monoclinic NbLi₃O₄(010) surface (P2/c, #13), Li-terminated, with LiO₂ beneath by r²SCAN => surface energy 0.8 J/m2
orthorhombic CdSiN₂(110) surface (Pna2₁, #33), CdN-terminated, with Cd beneath, from the bulk band edges by HSE06 => electron affinity 2.6 eV
orthorhombic HfRbF₅ (Cmce, #64), Al substitutional on Hf by HSE06 => transition level above valence band (0/-1) 1.61 eV, transition level below conduction band (0/-1) 7.51 eV
rhombohedral ZnLa₃N(01-12) surface (R-3c, #167), LaZn-terminated, with La beneath and, on the other side, La-terminated, with N beneath by r2SCAN+rVV10 => mean surface energy 0.99 J/m², mean tensile surface stress averaged over directions 1.0 N/m
monoclinic GaCo₄Y₄(001) surface (C2/m, #12), terminated by half a plane of Ga, with Co beneath by r²SCAN => outer atoms move out from slab middle (Ga) -0.21 Å
NiIrF6 (P-31c), (0001) surface, ending in Ni over 3 F and, on the other side, ending in 3 F over Ir by r²SCAN => mean surface energy 0.80 J/m², mean tensile surface stress averaged over directions -2.4 N/m
tetragonal VNbO₅(102) surface (P4/nmm, #129), terminated by O (out of VO₃), with O, half a plane of O, Nb, VO₃, O, VO₂ (out of VO₃) and Nb beneath, from the bulk band edges by HSE06 => ionization energy 9.6 eV
tetragonal ScBa₂O₃F (I4mm, #107), electron self-trapping by r²SCAN (remark: no self-trapped carrier was found) => trapping energy 0.00 eV
cubic Pt₇Co(110) surface (Fm-3m, #225), terminated by half a plane of Pt, with CoPt₃ beneath by r²SCAN => tensile surface stress averaged over directions 3.0 N/m
cubic Ga₄As₃N(110) surface (P-43m, #215), Ga₂AsN-terminated, with Ga beneath and, on the other side, Ga-terminated, with 2 As beneath by r²SCAN => mean surface energy 0.53 J/m², mean tensile surface stress averaged over directions 0.7 N/m
monoclinic Te₂O₅(001) surface (P2₁, #4), O-terminated, with Te beneath, from the bulk band edges by HSE06 => ionization energy 8.2 eV
low-temperature Ag₇PS₆ argyrodite, Ag vacancy defect, 12b site (0.02, 0.35, 0.32), under growth conditions most favorable to the defect by r2SCAN with HSE06 band edges => formation energy with Fermi level in mid gap 0.17 eV
monoclinic Ag₂SiTe₃(100) surface (P2₁/c, #14), AgTe-terminated, with Ag beneath, from the bulk band edges by HSE06 => electron affinity 4.1 eV
Al₀.₅In₀.₅N (P6₃mc, #186), random mixed crystal by r²SCAN => volume 13 Å³/atom
triclinic W₂Li₂O₇ (P-1, #2), Nb substitutional on W, on the 2i (0.19, 0.95, 0.84) site by r2SCAN with HSE06 band edges => unpaired electrons (charge +2) 1, unpaired electrons (charge +1) 0.00, unpaired electrons (charge 0) 1, unpaired electrons (charge -1) 0.00
orthorhombic BaVO₅SeF(100) surface (Pbca, #61), terminated by O (out of BaO), with Se, O, 2 O, Ba (out of BaO), F, V, O, O, V, F and BaO beneath by r²SCAN => outer atoms move out from slab middle (O) -0.21 Å